DFT results

compound  symmetry  case  method  result  measured
WLuO4  P-1, No. 2  -  r²SCAN+U  formation energy -2.86 eV atom⁻¹  -
1T-niobium ditelluride  P-3m1, No. 164  -  r²SCAN+rVV10, from the optical spectrum  intraband plasma frequency 3.39 eV  -
W3Nb  Fm-3m, No. 225  (111) facet  r²SCAN+rVV10  surface energy 3.97 J/m^2  -
Al3BC3  P63/mmc, No. 194  -  r²SCAN+rVV10  K0 161 GPa  Al3BC3 (phase not stated): bulk modulus = 123 GPa (ceramic)
chalcopyrite magnesium germanium phosphide  -  -  AMSET without the carriers' screening of phonons (r²SCAN's bands fitted to HSE06's, with spin-orbit coupling)  hole mobility at 900 K (AMSET) 21 cm² V⁻¹ s⁻¹; (S²σ)_max for hole doping (AMSET, T = 900 K) 23.7 μW/(cm K²); AMSET thermopower at 900 K for 10¹⁹ cm⁻³ hole doping 467 μV/K; maximum p-type thermoelectric figure of merit at 900 K (assumed κL) 1.13; hole mobility μh at 900 K along the second-highest-mobility axis (AMSET) 20 cm² V⁻¹ s⁻¹; inverse hole lifetime due to polar phonons in the impurity-free crystal at 900 K 98.0 per ps  -
strontium diazenide  I4/mmm, No. 139  -  DFT (LDA)  volume 14.2 Å³ per atom  -
Cu4Sc3Ge4  Immm, No. 71  -  linear response in r²SCAN  electron-phonon coupling strength 0.17  -
SrTl2Se2  R-3m, No. 166  -  DFT (r2SCAN)  λ (r2SCAN, 0.1 holes/atom) 0.43; Allen–Dynes log-average phonon frequency (0.1 holes/atom, r2SCAN) 6.9 meV; r2SCAN superconducting transition temperature from anisotropic theory with 0.1 holes per atom 0.5 K; r2SCAN superconducting transition temperature at a doping of 0.1 holes per atom 0.4 K  -